Relaxed structures from a DFT study of a recoiling O atom in Si2N2O; sinoite structure, axes c < b < a, bonded to 2 Si, 200-atom cell at 0 K, 74° from pointing at a bonded neighbour, on a line that passes 1.6 Å from the Si atom 0.4 Å ahead

They can include metastable forms, forms that only their symmetry keeps from distorting, and reference structures, such as a clean host or a free molecule. Many lattices were held, and may come from another functional. Learned potentials proposed many of the starting structures, and made any amorphous part.

A supercell after a recoil (80 N, 40 O and 80 Si atoms), relaxed in r2SCAN:
200
Lattice="8.8825 -5.4931 9.7056 -13.3237 2.7465 4.8528 0 -10.9861 -9.7056" pbc="T T T"
O -0.001 -9.792 -7.539
Si -1.582 -10.099 -7.282
N -1.951 -10.24 -5.609
N 1.939 -10.243 -5.604
N -2.525 -7.49 -5.607
O -4.463 -9.355 -5.157
O 0.001 -6.622 -5.156
O -0.018 -12.082 -5.111
Si -1.593 -11.759 -4.863
Si -6.019 -8.987 -4.856
Si -2.898 -9.005 -4.87
Si -1.562 -6.27 -4.864
Si 1.553 -11.752 -4.849
N -1.968 -11.609 -3.188
N 1.903 -11.61 -3.17
N -11.342 -8.853 -3.178
N -2.562 -8.853 -3.191
N 2.457 -8.873 -3.184
N -6.341 -8.836 -3.172
N -10.821 -6.105 -3.184
N -6.974 -6.113 -3.184
N -1.891 -6.128 -3.181
O 4.451 -12.453 -2.653
O -4.439 -6.94 -2.735
O 0.033 -4.212 -2.735
O -0.07 -9.759 -2.595
O -8.836 -9.724 -2.559
Si -1.519 -4.604 -2.451
Si 2.876 -12.825 -2.414
Si -7.249 -10.059 -2.371
Si -1.659 -10.093 -2.411
Si 1.515 -10.101 -2.416
Si -11.746 -7.35 -2.427
Si -5.994 -7.312 -2.428
Si -2.885 -7.326 -2.443
Si -7.322 -4.597 -2.437
N -2.168 -10.246 -0.764
N 1.913 -10.244 -0.75
N -2.596 -7.489 -0.753
N -6.897 -4.764 -0.781
N -1.8 -4.762 -0.763
O -4.249 -3.873 -0.806
N -2.449 -1.983 -0.78
N 2.454 -12.992 -0.748
N 6.376 -12.97 -0.748
N -6.735 -10.222 -0.731
N -6.288 -7.476 -0.733
N 2.49 -7.506 -0.742
N -10.81 -4.751 -0.75
N 1.908 -4.757 -0.748
O 4.433 -14.808 -0.258
O -0.072 -11.998 -0.284
O -0.008 -6.696 -0.262
O -8.861 -6.583 -0.252
O 4.417 -9.388 -0.24
Si -5.753 -3.616 -0.22
O 0.013 -1.076 -0.217
Si -2.796 -3.525 -0.107
Si 2.858 -14.499 0.007
Si 6.005 -14.482 -0.002
Si -1.658 -11.73 -0.013
Si 1.514 -11.745 -0.002
Si -5.754 -8.973 0.028
Si -3.142 -8.987 0.003
Si 2.85 -9.02 0.007
Si -10.443 -6.265 0.002
Si -7.281 -6.259 0.012
Si -1.569 -6.301 -0.015
Si 1.543 -6.276 0.007
Si -11.761 -3.518 -0.012
Si -1.559 -0.747 0.001
O -5.296 -3.929 1.322
N -2.524 -3.377 1.601
N 2.502 -14.345 1.683
N 6.37 -14.345 1.674
N -6.935 -11.585 1.687
N -1.968 -11.607 1.668
N 1.884 -11.605 1.675
N 6.957 -11.604 1.684
N -2.616 -8.869 1.668
N 2.477 -8.86 1.679
N -6.295 -8.848 1.69
N -6.991 -6.112 1.71
N -1.925 -6.13 1.659
N 1.913 -6.106 1.681
N -11.428 -3.376 1.672
N 2.517 -3.353 1.687
N -10.766 -0.637 1.674
N -6.976 -0.603 1.703
N -1.966 -0.62 1.667
N -6.521 -3.316 1.855
O -4.445 -12.484 2.182
O 4.43 -12.475 2.163
O -0.05 -9.728 2.152
O 4.42 -7.011 2.171
O -4.448 -6.932 2.202
O -8.952 -4.269 2.189
O -0.004 -4.243 2.197
O -4.476 -1.524 2.205
Si -2.882 -12.852 2.426
Si 2.858 -12.822 2.42
Si 5.999 -12.831 2.424
Si -7.291 -10.062 2.423
Si -1.623 -10.083 2.402
Si 1.519 -10.084 2.424
Si -2.889 -7.337 2.427
Si 2.85 -7.347 2.427
Si -10.518 -4.62 2.432
Si -1.584 -4.601 2.394
Si 1.571 -4.587 2.441
Si -11.741 -1.852 2.417
Si -2.895 -1.875 2.396
Si -7.338 0.919 2.44
Si -6.007 -7.321 2.456
Si -7.419 -4.644 2.507
Si -6.043 -1.782 2.521
N -2.502 -12.992 4.096
N 2.503 -12.969 4.097
N -1.947 -10.239 4.089
N 1.898 -10.228 4.099
N 6.958 -10.243 4.111
N -6.381 -7.48 4.126
N -2.494 -7.497 4.094
N 2.507 -7.494 4.105
N 6.349 -7.492 4.118
N -1.97 -4.753 4.07
N 1.982 -4.742 4.11
N -2.517 -2.018 4.075
N 2.492 -1.997 4.114
N -10.827 0.735 4.097
N -6.988 0.771 4.124
N -7.019 -4.753 4.169
N -6.386 -1.952 4.187
O -0.013 -12.102 4.584
O 4.435 -9.375 4.591
O -4.442 -9.335 4.595
O 0.01 -6.564 4.577
O -4.481 -3.849 4.603
O 4.498 -3.735 4.576
O -8.9 -1.112 4.617
Si -1.578 -11.747 4.843
Si 1.551 -11.747 4.846
Si 2.867 -9.01 4.848
Si -1.566 -6.251 4.836
Si -2.9 -3.523 4.838
Si -6.008 -8.999 4.861
Si -2.871 -9.003 4.85
Si 6.004 -9.016 4.857
Si -7.345 -6.279 4.899
Si 1.583 -6.25 4.859
Si -6.05 -3.505 4.879
Si 2.91 -3.494 4.863
Si -10.473 -0.773 4.86
Si -7.346 -0.73 4.908
Si -11.736 1.982 4.862
N -2.512 -8.856 6.526
N 2.51 -8.855 6.525
N 6.402 -8.865 6.518
N -1.914 -6.113 6.518
N 1.942 -6.116 6.538
N 6.969 -6.104 6.523
N -2.506 -3.381 6.512
N 2.55 -3.369 6.543
N -6.971 -6.126 6.564
N -6.402 -3.368 6.553
N -6.959 -0.595 6.573
O -0.005 -9.731 7.035
O -4.435 -6.985 7.032
O 4.467 -6.985 6.989
O 0.023 -4.242 7.032
O -4.454 -1.537 6.994
Si -1.574 -10.089 7.28
Si -6.002 -7.346 7.293
Si -2.864 -7.339 7.277
Si 2.906 -7.342 7.274
Si 6.032 -7.347 7.262
Si -7.338 -4.605 7.299
Si -1.548 -4.6 7.272
Si 1.592 -4.601 7.291
Si -6.021 -1.855 7.288
Si -2.888 -1.874 7.266
Si -10.419 0.903 7.304
N -2.538 -2.023 8.945
N -2.494 -7.497 8.952
N 2.606 -7.524 8.974
N -1.904 -4.759 8.953
N 1.954 -4.778 8.966
N 6.943 -4.733 8.957
N -6.349 -2 8.968
O 0.039 -6.647 9.43
O -4.443 -3.906 9.424
Si -1.528 -6.277 9.698
Si 1.611 -6.309 9.717
Si -6.003 -3.523 9.704
Si -2.878 -3.541 9.696
Si -7.24 -0.726 9.712
N -2.533 -3.383 11.376
O -0.016 -4.21 11.885
Si -1.575 -4.603 12.129
Si -6.012 -1.847 12.137

A supercell after a recoil (80 N, 40 O and 80 Si atoms), relaxed in r2SCAN:
200
Lattice="8.8825 -5.4931 9.7056 -13.3237 2.7465 4.8528 0 -10.9861 -9.7056" pbc="T T T"
O -0.008 -9.777 -7.556
Si -1.581 -10.082 -7.275
N -1.933 -10.226 -5.596
N 1.898 -10.242 -5.604
N -2.518 -7.481 -5.607
O -4.447 -9.343 -5.158
O -0.024 -12.102 -5.096
O 0.004 -6.619 -5.131
Si -6.009 -8.994 -4.868
Si -2.887 -8.992 -4.861
Si -1.561 -6.259 -4.86
Si 1.547 -11.755 -4.848
Si -1.587 -11.74 -4.835
N -1.96 -11.595 -3.163
N 1.908 -11.599 -3.172
N -11.361 -8.865 -3.176
N 2.46 -8.863 -3.183
N -6.337 -8.844 -3.188
N -2.552 -8.842 -3.181
N -10.831 -6.116 -3.18
N -6.98 -6.115 -3.18
N -1.907 -6.114 -3.176
O 4.46 -12.454 -2.666
O -4.444 -6.948 -2.728
O 0.015 -4.23 -2.68
O -8.826 -9.735 -2.574
O -0.063 -9.744 -2.58
Si 2.882 -12.813 -2.42
Si -7.238 -10.082 -2.404
Si -1.65 -10.078 -2.392
Si 1.523 -10.088 -2.413
Si -11.761 -7.357 -2.429
Si -6 -7.321 -2.438
Si -2.89 -7.319 -2.434
Si -7.353 -4.608 -2.424
Si -1.55 -4.594 -2.439
O -4.732 -3.931 -1.328
N 2.465 -12.971 -0.752
N 6.38 -12.98 -0.758
N -6.718 -10.24 -0.761
N -6.305 -7.485 -0.75
N -1.888 -4.756 -0.753
N -2.162 -10.233 -0.747
N 1.924 -10.234 -0.749
N -2.595 -7.481 -0.741
N 2.501 -7.497 -0.75
N -10.801 -4.758 -0.746
N -7.085 -4.764 -0.727
N 1.924 -4.751 -0.739
N -2.53 -2.011 -0.738
O 4.425 -14.807 -0.264
O -0.069 -11.985 -0.275
O 4.433 -9.357 -0.26
O -0.012 -6.644 -0.259
O -8.905 -6.704 -0.246
O -0.018 -1.106 -0.227
Si -6.035 -3.545 -0.09
Si 2.854 -14.48 0
Si 5.997 -14.483 -0.002
Si -1.655 -11.721 0.001
Si 1.52 -11.733 -0.003
Si -5.754 -8.98 0.006
Si -3.142 -8.979 0.015
Si 2.865 -9.009 0.001
Si -10.462 -6.283 0.003
Si -7.341 -6.305 0.001
Si -1.579 -6.293 0.006
Si 1.557 -6.27 0.005
Si -11.752 -3.523 0
Si -1.588 -0.755 0.014
O -4.334 -4.037 0.146
Si -2.718 -3.512 0.055
N -6.419 -3.371 1.619
N 2.502 -14.34 1.676
N 6.362 -14.34 1.676
N -6.934 -11.596 1.676
N -1.975 -11.6 1.681
N 1.884 -11.603 1.675
N 6.954 -11.601 1.673
N -6.282 -8.866 1.671
N -2.611 -8.858 1.68
N 2.49 -8.866 1.676
N -6.971 -6.137 1.672
N -1.912 -6.113 1.687
N 1.942 -6.118 1.676
N -11.404 -3.369 1.678
N 2.557 -3.361 1.685
N -2.394 -3.343 1.712
N -10.795 -0.627 1.681
N -6.946 -0.61 1.676
N -1.962 -0.605 1.684
O -4.441 -1.586 2.145
O -4.455 -12.502 2.188
O 4.427 -12.467 2.171
O -0.047 -9.726 2.152
O 4.437 -7.019 2.162
O -4.44 -6.923 2.196
O -8.905 -4.288 2.163
O 0.055 -4.267 2.208
Si -2.887 -12.85 2.435
Si 2.855 -12.821 2.42
Si 5.997 -12.823 2.424
Si -7.285 -10.072 2.411
Si -1.62 -10.077 2.413
Si 1.523 -10.084 2.423
Si 2.871 -7.36 2.428
Si -5.999 -7.335 2.43
Si -2.883 -7.328 2.444
Si -10.472 -4.612 2.426
Si -7.327 -4.607 2.398
Si 1.628 -4.601 2.44
Si -11.746 -1.853 2.432
Si -6.026 -1.881 2.397
Si -2.868 -1.85 2.449
Si -7.313 0.899 2.43
Si -1.508 -4.614 2.461
N -2.524 -12.994 4.108
N 2.496 -12.974 4.095
N -1.946 -10.237 4.099
N 1.896 -10.234 4.098
N 6.952 -10.24 4.097
N -6.378 -7.492 4.099
N -2.493 -7.488 4.112
N 2.52 -7.5 4.105
N 6.356 -7.5 4.098
N 2.009 -4.751 4.111
N -6.956 -4.749 4.08
N -1.915 -4.745 4.122
N -6.373 -2.006 4.083
N -2.533 -1.989 4.125
N 2.495 -1.994 4.109
N -10.826 0.739 4.104
N -6.951 0.752 4.104
O -0.021 -12.108 4.584
O 4.428 -9.381 4.606
O -4.443 -9.339 4.587
O 0.024 -6.584 4.58
O -4.442 -3.87 4.596
O 4.504 -3.726 4.567
O -8.876 -1.107 4.584
Si -1.586 -11.752 4.849
Si 1.544 -11.752 4.847
Si 5.999 -9.016 4.849
Si -7.322 -6.258 4.842
Si -6.016 -3.52 4.838
Si -7.304 -0.767 4.847
Si -6.011 -9.002 4.85
Si -2.876 -9.002 4.858
Si 2.858 -9.018 4.856
Si -1.545 -6.261 4.867
Si 1.597 -6.255 4.859
Si -2.875 -3.517 4.863
Si 2.919 -3.489 4.861
Si -10.444 -0.771 4.856
Si -11.76 1.971 4.862
N -2.53 -8.861 6.536
N 2.476 -8.857 6.529
N 6.395 -8.856 6.513
N -6.95 -6.114 6.518
N -1.905 -6.12 6.542
N 1.938 -6.108 6.536
N 6.949 -6.124 6.537
N -6.386 -3.372 6.515
N -2.503 -3.374 6.536
N 2.55 -3.357 6.537
N -6.936 -0.616 6.525
O -0.027 -9.743 6.986
O -4.436 -6.979 7.033
O 4.443 -6.965 6.992
O 0.017 -4.23 7.028
O -4.446 -1.534 7.005
Si -1.585 -10.098 7.278
Si 5.993 -7.362 7.276
Si -6.005 -7.34 7.274
Si -2.87 -7.343 7.287
Si 2.885 -7.347 7.285
Si -7.318 -4.607 7.273
Si -1.548 -4.599 7.287
Si 1.588 -4.588 7.278
Si -6.014 -1.868 7.273
Si -2.882 -1.865 7.283
Si -10.41 0.902 7.299
N -2.507 -7.498 8.962
N 2.524 -7.472 8.964
N -1.921 -4.75 8.961
N 1.928 -4.736 8.957
N 6.921 -4.75 8.957
N -6.359 -2.018 8.954
N -2.538 -2.012 8.961
O 0.006 -6.613 9.439
O -4.448 -3.899 9.448
Si -1.559 -6.267 9.709
Si 1.57 -6.251 9.708
Si -6.014 -3.533 9.711
Si -2.883 -3.53 9.709
Si -7.233 -0.733 9.698
N -2.521 -3.375 11.385
O -0.001 -4.236 11.894
Si -1.568 -4.601 12.136
Si -6.024 -1.862 12.137
